* BaCaNb2O6 (space group P4/mmm): optB86b-vdW electronic DOS in a window of about ±0.4 eV centered on the Fermi energy 0.247 states/eV per atom
* wurtzite CdTe, Al-for-Cd substitution, 1 of 18 replaced: DFT-PBE (remark: doubtful) substitution energy E_sub 0.78 eV
* PbCdBr4 (space group P2/m): HSE06@PBE calculated energy gap 3.54 eV
* Pt (space group Fm-3m), (111) surface, 15.9 Å film: DFT-PBE (remark: doubtful: it includes the strain energy of another functional's geometry) surface energy σ 1.45 J/m^2; vs experimental value: Pt (Fm-3m): mean surface energy 2.28 J/m² (solid at melting point)
* TiSi3C4 (space group Pmm2), neutral Ti vacancy defect, 32-atom supercell: DFT-PBEsol average outward breathing displacement of the defect's nearest neighbours -0.166 Å, maximum host-atom displacement 0.881 Å
* Ga2AlPAs2 (space group Cm), (010) surface plane, 4.0 Å thick film: DFT (r2SCAN) mean nearest-neighbor separation 2.330 Å, slab thickness between the outermost nuclei 2.545 Å, closest atom–atom distance 2.280 Å
* Sn2SSe3 (space group Pm), sheet, layer count 1: PET-MAD-S 1.6+D3(BJ) (machine-learned potential) formation energy from the elements -0.39 eV per atom
* Ba3CaRu2O9 (space group P-3m1), neutral Ba vacancy defect (site 1 of 2), 30-atom supercell, referenced to the pure elements: MACE-MPA-0 (machine-learned potential) defect formation enthalpy ΔHf 6.34 eV
* ZrTiNbN3 (space group P3m1): MACE-MPA-0 (machine-learned potential) formation energy from the elements -1.48 eV per atom
* chalcopyrite CdGeAs2 (space group I-42d), (110) surface, 4.3 Å film: hybrid DFT (HSE06) electron affinity χ 4.16 eV
* BaSrScTaO6 (space group F-43m): PW91 calculated energy gap 3.20 eV
* BiSbTe3 (space group R3m), sheet, layer count 1: r²SCAN+D3(BJ) (remark: doubtful) ionization potential 5.29 eV
* ScInN2 (space group Pmn21), S-for-N substitution (next to 1 In and 3 Sc), 1 of 16 replaced: DFT (r2SCAN) substitution energy E_sub 0.57 eV
* Bi2S3, P-for-S substitution (3-fold site) in a sheet, with 8.33% phosphorus: DFT-PBEsol thickness excluding van der Waals radii 6.712 Å, ⟨d⟩ from the doped site to its 3 NNs 2.712 Å, change in the in-plane area per atom -0.626 %
* RuCoAl2 (space group Fm-3m), (110) surface, 8.2 Å film: DFT-PBEsol surface energy σ 2.56 J/m^2
* arsenolamprite (As), sheet, layer count 3: PBE+D3(BJ) electronic DOS in a window of about ±0.2 eV centered on the Fermi energy 0.065 states/eV per atom
* Al3Sn (space group I4/mmm): revPBE+SOC electronic DOS in a window of about ±0.2 eV centered on the Fermi energy 0.426 states/eV per atom, mean carrier speed at the Fermi energy 13.29 10⁵ m/s
* TiRuO4 (space group Cmmm), (010) surface plane, 13.2 Å thick film: hybrid DFT (HSE06) calculated energy gap 0.00 eV
* Mg3ZnO4 (space group Cmmm), neutral Zn vacancy, 32-atom cell: DFT (r2SCAN) total magnetic moment per cell 2 Bohr magnetons, largest local spin magnetic moment μ_spin 0.206 Bohr magnetons
* HfTaB2 (space group P4/mmm), (110) surface plane, 4.7 Å thick film: DFT-PBEsol surface energy σ 2.45 J/m^2
* Mg4AsBr3Cl2 (space group P-62m): DFT (LDA) elastic stiffness constant C13 13.08 GPa, elastic stiffness constant C33 98.86 GPa, elastic stiffness constant C44 13.78 GPa, highest Gamma-point phonon wavenumber of the calculated cell 333.8 cm^-1, polycrystalline Poisson's ratio ν (Hill average) 0.378, polycrystalline longitudinal sound velocity 4.088 km s⁻¹
* CuPt-ordered InGaP2 (space group R3m), (11-20) surface, 6.1 Å film: DFT-PBE ionization potential 5.31 eV
* wurtzite InSb (space group P63mc), (11-20) surface, 6.9 Å film: WC electron affinity χ 4.10 eV; vs experimental value: InSb (F-43m): electron affinity 4.57 eV
* In3AlGa2S3Se3 (space group Cm): r²SCAN+D3(BJ)-ATM (remark: doubtful: it includes the strain energy of another functional's geometry) formation energy from the elements -0.73 eV per atom